Relaxed structures from a DFT study of Ge on Al's site next to Hf on Al's site in Al2O3 (R-3c)

They can include metastable forms, forms that only their symmetry keeps from distorting, and reference structures, such as a clean host or a free molecule. Many lattices were held, and may come from another functional. Learned potentials proposed many of the starting structures, and made any amorphous part.

A supercell with the defect (74 Al, 1 Ge, 1 Hf and 114 O atoms, charge -1, net moment 1 μB), relaxed in HSE06:
190
Lattice="4.7596 10.9917 -4.3321 7.1393 -9.6178 -4.3321 -11.8989 -1.374 -4.3321" pbc="T T T"
Al -0.014 -0.015 -11.074
Al 0.001 -2.755 -10.59
Al 2.324 1.348 -10.604
Al -2.372 1.386 -10.592
O -0.919 -4.12 -9.755
O -0.739 -1.278 -9.751
O 1.416 -0.025 -9.754
O 6.225 -0.031 -9.77
O 3.889 0.977 -9.763
O -0.739 1.259 -9.751
O 1.621 2.867 -9.771
O -3.107 -5.385 -9.747
O -3.101 -2.875 -9.744
O 1.648 -2.869 -9.746
O 4.034 -1.37 -9.729
O -3.253 -0.023 -9.746
O -3.11 2.87 -9.749
O -0.936 4.123 -9.75
O -3.096 5.395 -9.739
Ge 4.759 2.747 -9.39
Al -4.749 -5.496 -8.899
Al -0.01 -5.496 -8.911
Al -2.377 -1.391 -8.897
Al 2.371 -1.384 -8.908
Al 7.152 -1.389 -8.902
Al -4.764 2.749 -8.912
Al -0.019 2.744 -8.902
Al -2.385 6.878 -8.899
Al -4.753 -8.243 -8.426
Al -2.386 -4.116 -8.435
Al 2.378 -4.128 -8.426
Al 4.757 -0.086 -8.43
Al -4.757 -0.002 -8.413
Al -0.024 -0.015 -8.434
Al 9.544 -0.014 -8.434
Al -2.39 4.124 -8.422
Al 2.307 4.166 -8.43
Al -4.763 8.234 -8.435
O -3.848 -9.63 -7.586
O -6.39 -8.353 -7.57
O -1.669 -8.355 -7.569
O -4.039 -6.747 -7.588
O 0.739 -6.744 -7.569
O -6.211 -5.487 -7.576
O -1.467 -5.473 -7.621
O 3.316 -5.495 -7.588
O -4.036 -4.222 -7.586
O 0.724 -4.219 -7.587
O 5.494 -4.244 -7.576
O 3.101 -2.656 -7.57
O 7.881 -2.66 -7.581
O -6.415 -2.636 -7.57
O -1.655 -2.636 -7.582
O -3.83 -1.373 -7.567
O 0.909 -1.381 -7.592
O 5.701 -1.446 -7.587
O 10.453 -1.378 -7.582
O 7.927 -0.168 -7.572
O -6.416 -0.11 -7.581
O -1.659 -0.12 -7.582
O 3.083 -0.143 -7.567
O -4.029 1.481 -7.569
O 0.651 1.462 -7.572
O 10.26 1.477 -7.592
O -6.216 2.741 -7.581
O -1.484 2.748 -7.581
O 8.102 2.74 -7.568
O -4.029 4.005 -7.57
O 0.657 4.029 -7.587
O -6.416 5.612 -7.567
O -1.662 5.607 -7.577
O 3.095 5.645 -7.567
O -3.845 6.858 -7.586
O 0.909 6.885 -7.57
O -6.41 8.128 -7.583
O -1.656 8.118 -7.588
O -4.047 9.708 -7.622
O 5.654 1.14 -7.475
O 2.92 2.776 -7.475
O 5.704 4.326 -7.475
Al -7.123 -6.864 -6.734
Al 2.43 -6.868 -6.749
Al -2.406 -6.828 -6.749
Al 4.757 -2.766 -6.734
Al 9.527 -2.751 -6.741
Al -4.763 -2.741 -6.74
Al -0.005 -2.729 -6.742
Al 2.256 1.315 -6.698
Al 7.252 1.295 -6.698
Al -7.139 1.373 -6.731
Al -2.385 1.368 -6.741
Hf 4.76 2.747 -6.691
Al -4.765 5.489 -6.74
Al -0.013 5.506 -6.734
Al 4.771 5.632 -6.698
Al -2.403 9.573 -6.749
Al 2.429 -9.654 -6.272
Al -4.793 -5.475 -6.255
Al 4.796 -5.477 -6.255
Al 0.006 -5.436 -6.272
Al -7.143 -1.374 -6.258
Al -2.386 -1.372 -6.258
Al 2.387 -1.387 -6.26
Al 7.142 -1.407 -6.25
Al -9.517 2.75 -6.258
Al -4.758 2.744 -6.258
Al -0.029 2.762 -6.25
Al -2.381 6.829 -6.255
Al 2.365 6.869 -6.26
Al 7.166 6.887 -6.25
O 4.073 -9.754 -5.422
O 1.968 -8.113 -5.432
O 6.42 -8.131 -5.414
O 3.929 -6.814 -5.397
O -1.097 -6.606 -5.432
O -3.202 -5.557 -5.397
O 1.673 -5.585 -5.438
O 6.436 -5.602 -5.415
O -5.505 -3.992 -5.415
O -0.728 -3.963 -5.422
O 4.04 -3.999 -5.418
O 6.221 -2.765 -5.407
O -8.062 -2.747 -5.415
O -3.308 -2.741 -5.414
O 1.46 -2.739 -5.419
O -10.252 -1.485 -5.423
O -5.49 -1.478 -5.413
O -0.736 -1.47 -5.418
O 4.041 -1.491 -5.416
O -7.864 0.112 -5.408
O -3.108 0.107 -5.423
O 1.607 0.079 -5.414
O 3.763 1.308 -5.412
O -10.433 1.37 -5.412
O -5.685 1.376 -5.408
O -0.939 1.374 -5.412
O -7.868 2.632 -5.408
O -3.11 2.635 -5.415
O 6.504 2.604 -5.412
O -5.495 4.227 -5.413
O -0.745 4.237 -5.407
O 4.012 4.33 -5.412
O -3.309 5.471 -5.415
O 1.449 5.488 -5.416
O -0.723 6.744 -5.417
O 4.025 6.811 -5.414
O 1.659 8.348 -5.419
O 6.42 8.369 -5.411
O 3.856 9.615 -5.419
O 6.466 0.054 -5.34
O 1.574 2.616 -5.34
O 6.239 5.571 -5.34
Al 4.772 -8.247 -4.576
Al -2.383 -4.11 -4.576
Al 2.387 -4.104 -4.57
Al -9.514 -0.01 -4.579
Al -4.754 0.008 -4.579
Al -0.016 0.005 -4.564
Al 4.764 0.003 -4.58
Al -2.385 4.112 -4.567
Al 2.381 4.116 -4.58
Al 4.772 8.254 -4.564
Al 2.455 -6.829 -4.098
Al -4.764 -2.744 -4.094
Al 0 -2.721 -4.102
Al 4.767 -2.741 -4.09
Al -7.139 1.373 -4.054
Al -2.371 1.375 -4.103
Al 2.377 1.372 -4.081
Al 0.003 5.485 -4.09
Al 4.76 5.498 -4.081
O 3.161 -5.332 -3.255
O -1.65 -2.846 -3.26
O -4.016 -1.266 -3.254
O -1.455 0.002 -3.251
O -4.005 1.258 -3.29
O -1.638 2.857 -3.254
O 0.941 -4.044 -3.239
O 3.122 -2.837 -3.249
O 0.726 -1.252 -3.25
O -6.209 -0.017 -3.237
O 3.297 0 -3.237
O 0.727 1.255 -3.235
O 3.114 2.862 -3.249
O 0.926 4.125 -3.237
O 3.112 5.387 -3.237
Al -2.36 -1.379 -2.41
Al 2.378 -1.367 -2.409
Al 0.008 2.746 -2.407
Al 0.005 0.004 -1.926
